Calculated properties

When a ferroelectric Pca2_1 HfO$_{2}$(001) film sandwiched between Ta-terminated TaN(111) electrodes under short-circuit conditions (8 cation planes thick, rock-salt TaN strained to fit the film, abrupt single-domain model, polarization counted from cubic fluorite) is calculated with spin-polarized r²SCAN+rVV10 on geometries relaxed without spin (remark: the same calculation in r2SCAN+rVV10 missed its lab check; an electrode reconstructed; includes any change in the interface's bonding), the change in the electron barrier on polarization switching (pointing away from the electrode minus toward it) is -0.86 eV.
When vacancy-mediated yttrium diffusion in IrSi in #62 (on Ir's site, paired with a vacancy of Ir, axes b < a < c) is calculated with r²SCAN (remark: not checked against measurements; the whole cell distorts, so it may depend on the cell's size; an upper bound; activation energies built on it missed their lab check), the migration barrier (along [010]) is 2.42 eV, the upper bound on the migration barrier (within the (001) plane) is 3.09 eV and the upper bound on the migration barrier (in all three dimensions) is 3.44 eV.
We ran LAK on r²SCAN geometries on a Ga atom (bonded to 6 O; to 5 O without the defect; 2.26 Å from the defect) at interstitial H (charge -1; as a hydroxyl; nearest metals Ga at 2.2 Å, Ga at 2.3 Å, Ga at 2.3 Å, Ga at 2.6 Å and Ga at 2.7 Å) in amorphous InGaO_x (In/Ga = 1/5) (remark: such values missed their lab check; a learned potential made the glass; metals trap two of the electrons, and in HSE06 such forms are almost never as stable as charge +1; includes a lasting rearrangement of the glass) and found that its quadrupole coupling C_Q of ⁷¹Ga is 17.9 MHz.
We ran B3LYP-D4/C-PCM on the third transition state in the aqueous cleavage of the In-O bond of In(OH)2(H2O)-OZn(OH)(H2O)2 (a cluster model of an oxide of In, Ga, Zn or Sn, such as IGZO or ITO) by oxalic acid (3 further explicit waters, etchant at 1 mol/L, a path on which the metal first binds the new group; at this point: In-O breaks and H transfer) and found that its In-O distance (bond to the leaving group) is 2.503 Å and its magnitude of the imaginary frequency is 915 cm-1.
We ran HSE06//r²SCAN+rVV10 on hexagonal 4H-SiC(11$\bar{2}$0), initially bare, with H adsorbed at 29.8 per nm² (1.07 nm² cell) (remark: a rebuilt layer, which a real surface needn't reach; r2SCAN+rVV10 missed its lab check on level shifts) and found that its highest occupied level of the slab's upper half (relative to vacuum) is -6.25 eV and its lowest unoccupied level of the slab's upper half (relative to vacuum) is -2.10 eV.
We ran harmonic transition-state theory on optB88-vdW//rev-vdW-DF2 on the reaction Ru(C2H5)Cp(CO)2* → Ru(C2H5)Cp(CO)* + CO* on Ru(10-15) (remark: the same calculation in rev-vdW-DF2 missed its lab check on barriers; an adsorbate's ring lies on the surface, and has nearly left its metal) and found that its log10 of the backward rate constant in s⁻¹ (300 °C, per site at unit coverages) is -4.6.
We ran PBEsol on the band of the Si-O stretch of O bonded to Ru and Si (mixed with the bend of CH bonded to two C and Ru; C-C stretch of CH bonded to two C and Ru; 2 modes per cell) at the reacting site before the step O-Ru(C5H5)* + H2O → O-Ru(OH)* + CpH (earlier: RuCp2 binds at O-H and loses Cp as CpH) on α-cristobalite SiO2(101) with 4.9 single silanols per nm² (1.6 nm² cell) and found that its mean length of the stretching bonds is 1.605 Å.
When SiH2(NHtBu)2 adsorbed on W(110), with half a layer of O in threefold hollows (2×1) (coverage 0.59 per nm², intact) is calculated with rev-vdW-DF2 (remark: at best metastable, as a reacted form is lower in r2SCAN+rVV10), the shortest bond from adsorbate H to surface W is 1.92 Å.
We ran r²SCAN molecular dynamics on one impact of a neutral 25 eV Ne atom on Cl-terminated Si(100)-(2×1) (one Cl per dimer atom) (incident along the normal, aimed at a point 0.1 Å from the highest Si atom, on a line that passes 0.75 Å from Cl 1.9 Å above the top and 0.10 Å from Si at the top, slab at 0 K) (remark: not checked against measurements; one trajectory, not a mean) and found that its number of the slab's bonds left broken (between the atoms that remain, after relaxing) is 5 and its number of new bonds in the slab (between the atoms that remain, after relaxing) is 4.
We ran PBE0-D3(BJ)//ωB97X-D3(BJ) on gas-phase protolytic ligand exchange between ZrF$_{4}$ and HN(CH$_{3}$)$_{2}$ forming Zr(N(CH$_{3}$)$_{2}$)F$_{3}$ and HF (remark: the same calculation in ωB97M-V missed its lab check on activation energies; the saddle lies below the separated products) and found that its activation enthalpy at 298 K (from separated reactants, singlet path) is 73.6 kJ/mol.
We ran r²SCAN on an O atom (bonded to 2 Ga and 1 Zn; to 2 Ga and 2 Zn without the defect; 2.92 Å from the defect) at an O vacancy with one H 3.7 Å away (charge -1; as H on metal; the missing O was bonded to 1 Ga and 3 Zn; the metals nearest to the vacant site are Ga at 1.3 Å, Ga at 1.7 Å, Zn at 2.3 Å, Zn at 3.3 Å and Zn at 3.4 Å) in amorphous mixed oxide of indium, gallium and zinc in the atomic proportions 1:3:6 (remark: not checked against measurements; a learned potential made the glass; metals trap two of the electrons, and in HSE06 such forms are almost never as stable as charge +1; without the cell's charged background, about 0.2 eV higher per unit of positive charge; with the core hole its sign may differ) and found that its initial-state O 1s binding-energy shift (relative to its element's mean in the defect-free film) is 0.14 eV and its initial-state O 1s binding-energy shift (relative to the same atom without the defect) is -0.34 eV.
We ran r²SCAN on an O atom (bonded to 2 Ga and 2 Zn; 3.05 Å from the defect) at interstitial H (charge -1; as a hydroxyl; nearest metals Ga at 2.4 Å, Ga at 2.6 Å, Zn at 2.7 Å, Ga at 2.8 Å and In at 3.0 Å) in amorphous mixed oxide of indium, gallium and zinc in the atomic proportions 1:4:1 (remark: such values missed their lab check; a learned potential made the glass; it may ionize in a larger cell; metals trap two of the electrons, and in HSE06 such forms are almost never as stable as charge +1) and found that its quadrupole coupling C_Q of ¹⁷O is 1.42 MHz and its field-gradient asymmetry η is 0.50.
We ran HSE06 on r²SCAN geometries on an O atom (neighbours Ga at 1.93 Å (which has 4 O), In at 2.11 Å (5 O), In at 2.23 Å (5 O), In at 2.31 Å (6 O); 2.26 Å from the defect) at an O vacancy holding one H (charge +1; as H on metal; the missing O was bonded to 4 In; nearest metals In at 2.1 Å, In at 2.1 Å, In at 2.4 Å, In at 2.5 Å and Ga at 3.4 Å) in amorphous InGaO_x (In/Ga = 2/1) (remark: such values missed their lab check; a learned potential made the glass) and found that its quadrupole coupling C_Q of ¹⁷O is 2.78 MHz and its field-gradient asymmetry η is 0.55.
We ran r²SCAN ΔSCF on HSE06 geometries on a Ga atom (bonded to 3 N at 1.85 to 1.88 Å; 2.3 Å from the defect's centre; 1.0 Å into the GaN from the interface) at a Ga dangling bond (backed by three N) with added H (charge +2; 0.3 Å into the amorphous SiO2 from the interface) in a stack of SiO2 on GaN(1-100) (remark: atoms' shifts narrowly missed their lab check; one small model of the interface; the passivant doesn't stay bonded at the defect; a bond of the stack has broken; the defect has rebonded away from its first site) and found that its core-level Ga 2p binding-energy shift (relative to the same atom without the defect) is 2.36 eV.
We ran r²SCAN+rVV10 on Sr-doped polar orthorhombic Hf$_{0.5}$Zr$_{0.5}$O$_{2}$ (Pca2₁) with Sr on 3.12% of cation sites and charge-compensating vacancies on 1.56% of O sites ((001) film at -1% biaxial strain, one quasi-random Zr16Hf15SrO63 cell, uniform polarization reversal with oxygen crossing the cation planes, through Pbcm) (remark: this method missed its lab check; real films switch at far lower fields) and found that its intrinsic coercive field from the path's steepest slope (forward) is 17.8 MV/cm and its intrinsic coercive field from the path's steepest slope (backward) is 18.4 MV/cm.
When adsorption structure of H$_{2}$Se on bare, non-hydroxylated m-ZrO$_{2}$($\bar{1}$11) (coverage 0.75 per nm², intact) is calculated with r²SCAN+rVV10 (remark: at best metastable, as a reacted form is lower in r2SCAN+rVV10), the shortest bond from adsorbate Se to surface Zr is 3.12 Å and the largest change in Se-H bond length on adsorption is 0.031 Å.
We ran HSE06 on r²SCAN geometries on an O atom (bonded to 1 In, 1 Ga and 1 Zn; 3.73 Å from the defect) at an O vacancy (charge +2; the missing O was bonded to 2 In and 2 Zn; nearest metals Zn at 2.2 Å, In at 2.2 Å, Zn at 2.6 Å, In at 2.6 Å and Ga at 3.3 Å) in amorphous In-Ga-Zn oxide (In:Ga:Zn = 5:1:6) (remark: such values missed their lab check; a learned potential made the glass) and found that its quadrupole coupling C_Q of ¹⁷O is 3.31 MHz.
When an N atom (bonded to 2 C and Ta; accepting an H bond from O; one of 2 alike) of intact adsorbed Ta(NMe2)5 on amorphous InGaZnO$_{4}$ with 6.9 OH groups/nm² (coverage 0.86 per nm²) is calculated with HSE06 ΔSCF on r²SCAN+rVV10 geometries (remark: not checked against measurements; one small patch, and a learned potential made the glass; the surface is metastable, as it has a lower form; at best metastable, as a reacted form is lower), the core-level N 1s binding-energy shift (relative to N bonded to 2 C and Ta in gaseous Ta(NMe2)5, a mean over 5 such atoms) is -0.02 eV.
When O trapped at a vacancy of Co in CoSi$_{2}$ in #225 (O next to 2 Si, including the vacancy's formation, O taken from O2 gas, removed Co referred to the pure element) is calculated with r²SCAN (remark: not checked against measurements), the solution energy (without zero-point energy) is -0.16 eV and the solution energy (with zero-point energy) is -0.14 eV.
When gaseous PI3 (name: phosphorus triiodide) is calculated with binary-encounter-Bethe (BEB) theory on Hartree-Fock orbitals with an ωB97M-V threshold (remark: this method missed its lab check), the peak total electron-impact ionization cross section is 18.8 Å².
We ran HISS on an O dangling bond (backed by one Si) with added H near the interface of SiO2 on Si(001) under 1.5% biaxial compression (5.4 Å into the amorphous SiO2 from interface 1) (remark: one site in one model; a nearby site is lower; a lower state of another sort isn't counted; a lower structure may be missing; the same calculation in HSE06 missed its lab check) and found that its binding energy (positive if bound) relative to a free H atom (Fermi level at mid-gap of Si) is 4.93 eV and its binding energy (positive if bound) relative to a free H atom (Fermi level at the CBM of Si) is 4.32 eV.
When an ordered monolayer of the thiol C11H22S (R-SH → RS* + ½ H2, R = undec-10-enyl) on pristine (110) face of RuAl (3.99 molecules per nm², 1 per cell) is calculated with rev-vdW-DF2 (remark: this kind of calculation missed its lab check; r2SCAN+rVV10's magnetism here may be an artefact), the monolayer thickness (from the uncoated surface's top atom to the molecules', not counting H) is 11.8 Å.
When the gas-phase dissociative electron attachment e⁻ + TaCl4(NHMe) → TaCl3(NHMe) + Cl⁻ is calculated with CCSD(T)//ωB97X-D3(BJ) (remark: not checked against measurements), the thermochemical threshold energy at 0 K is 0.35 eV.
When a free-standing 0.95 nm diameter [001] nanowire of PtSi in #62 (28 atoms per repeat, as Pt14Si14, 300 K, current along the wire, by projection on atomic spheres) is calculated with r²SCAN (remark: partly reconstructed from the ideal cut; gapped, so only thermal carriers conduct and the value is very unsure), the share of the ballistic conductance (on the undercoordinated atoms) is 81.0 %.
We ran PBEsol on InP in #186 (wurtzite structure, in tension along [10-10], other stresses relaxed) and found that its true tensile stress (at 1% tensile strain) is 0.88 GPa, its true tensile stress (at 2.5% tensile strain) is 2.20 GPa, its true tensile stress (at 5% tensile strain) is 4.34 GPa, its true tensile stress (at 7.5% tensile strain) is 6.39 GPa, its true tensile stress (at 10% tensile strain) is 8.21 GPa and its true tensile stress (at 12.5% tensile strain) is 9.71 GPa.
When a surface O atom (bonded to 3 La, and to Si of the adsorbate; 0.7 Å above the adsorbate-free surface's top heavy atom; one of 2 alike) beside reacted Si2Cl6 (split into Cl4Si2 (on La and O) and 2 × Cl (on La)) on clean hexagonal La$_{2}$O$_{3}$(0001) (coverage 0.83 per nm²) is calculated with r²SCAN ΔSCF on r²SCAN+rVV10 geometries (remark: its lab check passed, but had no case like this; the substrate's O line converged slowly; other products may be lower), the initial-state part of the O 1s shift (relative to the substrate's own line) is 1.46 eV.
We ran PBEsol on HSE06 geometries on calcium replacing gallium paired with magnesium replacing gallium in wurtzite GaN (charge -1, spin 1/2, about Cs symmetry, nucleus: Ga with 4 N at 1.93 to 1.94 Å, 1.93 Å from the atom with the most spin, mean of 2 alike) (remark: the isotropic part lacks core polarization) and found that its isotropic ⁶⁹Ga hyperfine coupling a is -73.3 MHz and its axial ⁶⁹Ga hyperfine coupling b (A∥ = a + 2b) is 2.39 MHz.
We ran r²SCAN with semicore states on an O atom (bonded to 2 In, 1 Ga and 1 Zn at 1.89 to 2.43 Å) in amorphous In-Ga-Zn oxide (In:Ga:Zn = 2:1:1) (defect-free, quenched sample 8) (remark: such values missed their lab check; a learned potential made the glass) and found that its quadrupole coupling C_Q of ¹⁷O is -2.91 MHz.
When HF-mediated Al–N bond scission in the AlN model cluster AlCl2(H2O)-NHAl(OH)2(H2O) in water (3 further explicit waters, etchant at 1 mol/L, a path on which the metal first binds the new group) is calculated with ωB97M-V/SMD//B3LYP-D4 (remark: this method missed its lab check; the metal has fewer neighbors than in many solids, so may react far more easily than its film; the metal may hold too few waters; ωB97M-V's barriers on metals are below measured ones; forms with a further bridge, which can be much lower, were left out), the gas-phase electronic part of the Gibbs energy barrier at 25 °C is 55.0 kJ/mol, the continuum solvation part of the Gibbs energy barrier at 25 °C is 21.9 kJ/mol, the zero-point part of the Gibbs energy barrier at 25 °C is -11.7 kJ/mol, the thermal enthalpy part of the Gibbs energy barrier at 25 °C is 0.2 kJ/mol and the entropic (-TΔS) part of the Gibbs energy barrier at 25 °C is -2.1 kJ/mol.
We ran r²SCAN+rVV10 on a Xe atom (no bond to the surface) of reacted XeF2 (split into Xe (with no bond to the surface) and 2 × F (on Ge)) on Ge(100)-(2×1) slab with one OH at the same end of every dimer in a row and one H at the opposite end (coverage 0.78 per nm²) (remark: other products may be lower) and found that its height above the adsorbate-free surface's top heavy atom is 2.0 Å.
When gallium replacing aluminum paired with silicon replacing aluminum in α-Al$_{2}$O$_{3}$ (charge 0, spin 1/2, about C3 symmetry, nucleus: O with 4 Al at 1.86 to 2.00 Å, 3.09 Å from the atom with the most spin, mean of 3 alike) is calculated with PBEsol on HSE06 geometries (remark: this charge is never the stable one), the isotropic ¹⁷O hyperfine coupling a is -9.98 MHz, the axial ¹⁷O hyperfine coupling b (A∥ = a + 2b) is -0.53 MHz, the quadrupole coupling eQVzz/h of ¹⁷O is 2.10 MHz and the net spin on the atom (in its Voronoi cell) is 0.007 electrons.
When Al(CH3)2Cl adsorbed on Al/Ir-terminated IrAl(110) precovered with 2.9 PF3 per nm² (1.02 nm² cell) is calculated with rev-vdW-DF2 (remark: a bond is so stretched that an adsorbate may be little more than its pieces; it may split as it lands), the shortest bond from adsorbate Al to surface Ir is 2.45 Å, the shortest bond from adsorbate Al to surface Al is 2.91 Å, the shortest bond from adsorbate C to surface Ir is 2.21 Å, the shortest bond from adsorbate Cl to surface Al is 2.59 Å, the Al-C bond length within the adsorbate is 1.96 Å and the Al-Cl bond length within the adsorbate is 2.25 Å.